First-principles data

compound & space group & theory & B_0 [GPa] \\
\hline
Na4BaBi2 & R-3m & vdW-DF-cx & 21 \\
CaRhGeSi2 & I4mm & PET-OMat-S (machine-learned potential) & 93 \\
Zn2TiGeO6 & R3 & HISS & 238 \\
ScTaO4 & #65 & SG4 & 201 \\